DFT results

Sc2S3 (space group R-3) by v2-sregTM => calculated largest gap near EF 1.624 eV, calculated highest occupied to lowest unoccupied eigenvalue gap 1.624 eV [expt.: Sc2S3 (Fddd): band gap = 2.8 eV]
Zn7S2Se5 (space group Cm), neutral Zn vacancy (site 6 of 7), 42-atom cell by WC (remark: doubtful: the moment doesn't fit the electron count, so bands are partly filled on this k-mesh) => calculated largest gap near EF 1.420 eV, calculated highest occupied to lowest unoccupied eigenvalue gap 0.000 eV